{"compound": "La2 Ni1 Ru1", "space_group": "No. 11", "method": "r2SCAN meta-GGA", "electric field gradient V_zz at Ni [×10²¹ V/m²]": 2.89, "EFG asymmetry parameter η at the Ni site": 0.02, "Ni quadrupolar coupling magnitude [MHz]": 11.3, "maximum nickel nuclear quadrupole resonance (NQR) frequency [MHz]": 5.66, "electric field gradient V_zz at Ru [×10²¹ V/m²]": 5.98, "EFG asymmetry parameter η at the Ru site": 0.87}
{"compound": "alpha-YbH₂", "method": "r2SCAN meta-GGA", "mean Yb Bader volume [Å³]": 15.6, "mean H Bader volume [Å³]": 8.6}
{"compound": "Ac1 Co1 Sn2", "space_group": "No. 63", "method": "r2SCAN meta-GGA", "modulus of the Co atomic spin moment with SO coupling [μB]": 1.46}
{"compound": "Ni4SnAs3", "space_group": "Imm2", "system": "119Sn Mössbauer spectrum", "method": "r2SCAN meta-GGA", "chemical isomer shift of tin relative to SnO₂ or CaSnO₃ [mm/s]": 1.96, "quadrupolar splitting for Sn [mm/s]": -0.66, "electric field gradient V_zz at Sn [×10²¹ V/m²]": 7.07, "EFG asymmetry parameter η at the Sn site": 0.89}
{"compound": "Cu2 Na1 P2 Rb3", "space_group": "No. 6", "method": "r2SCAN+rVV10 shifted to the HSE06 gap", "theoretical onset–gap separation (E_onset − E_gap) [eV]": 0.19, "lowest photon energy with direct absorption coefficient α_dir ≥ 10 μm⁻¹ [eV]": 2.23, "ideal PCE at 0.5 μm absorber thickness (direct transitions only) [%]": 23.4}
{"compound": "La4 S1 Se7", "space_group": "No. 1", "method": "r2SCAN+rVV10", "bulk modulus [GPa]": 70}
{"compound": "Am1 Cr1 Eu1 O6 Sn1", "space_group": "No. 216", "method": "r2SCAN+U", "cell volume per atom [Å^3/atom]": 12.4}
{"compound": "S2 Te1 Ti2", "space_group": "No. 11", "method": "r2SCAN meta-GGA", "mean Ti Bader volume [Å³]": 10.1, "mean Te Bader volume [Å³]": 33.0, "mean S Bader volume [Å³]": 24.1}
{"compound": "Ag1 F5 Sn1", "space_group": "No. 15", "method": "r2SCAN meta-GGA", "mean Ag Bader volume [Å³]": 20.6, "mean Sn Bader volume [Å³]": 9.4, "mean F Bader volume [Å³]": 16.3}
{"compound": "Al1 Cl6 Rh1", "space_group": "No. 5", "method": "r2SCAN+rVV10 shifted to the HSE06 gap", "index of refraction at 589 nm for light polarized perpendicular to the ab-plane": 2.00, "n (E ∥ a, λ = 589 nm)": 2.12, "RI at 589 nm (along b)": 2.12}
{"compound": "Ba1 Te2 Tl2", "space_group": "No. 166", "method": "r2SCAN+rVV10", "electric field gradient V_zz at Tl [×10²¹ V/m²]": 0.44, "EFG asymmetry parameter η at the Tl site": 0.00, "electric field gradient V_zz at Ba [×10²¹ V/m²]": -0.125, "EFG asymmetry parameter η at the Ba site": 0.00, "Ba quadrupolar coupling magnitude [MHz]": 0.713, "maximum barium nuclear quadrupole resonance (NQR) frequency [MHz]": 0.357}
{"compound": "F2 K3 Na1 O6 P2", "space_group": "No. 164", "method": "r2SCAN meta-GGA", "density-of-states mass of conduction electrons [m0]": 0.53, "N_c at room temperature [per cm³]": 9.7e+18, "energy separation to the next conduction band [eV]": 2.73, "effective mass of holes [m0]": 3.0, "hole DOS effective mass [m0]": 4.7, "effective density of states for holes at room temperature [per cm³]": 2.6e+20}
{"compound": "Ba1 Cu1 N1", "space_group": "No. 15", "method": "HSE06 with spin–orbit coupling", "hole effective mass along the heaviest direction [m0]": 1.8, "hole DOS effective mass [m0]": 1.2, "effective density of states for holes at room temperature [per cm³]": 3.5e+19}
{"compound": "Y4Pt3Si", "space_group": "Pmm2", "method": "r2SCAN meta-GGA", "shear modulus μ [GPa]": 31.2, "Young modulus [GPa]": 85.1, "Poisson ratio (ν)": 0.36, "D_calc [g/cc]": 9.02, "incompressibility K [GPa]": 104, "universal anisotropic index": 0.68}
{"compound": "Cr1 Hf1 Te4", "space_group": "No. 10", "method": "r2SCAN+rVV10", "shear modulus μ [GPa]": 16.1, "Young modulus [GPa]": 41.6, "Poisson ratio (ν)": 0.29, "D_calc [g/cc]": 7.20, "incompressibility K [GPa]": 31.0, "universal anisotropic index": 1.4}
{"compound": "Ag1 B1 Cl1 F4", "space_group": "No. 129", "method": "HSE06 hybrid DFT", "highest Ag on-site moment magnitude within atom-centered spheres [μB]": 0.39}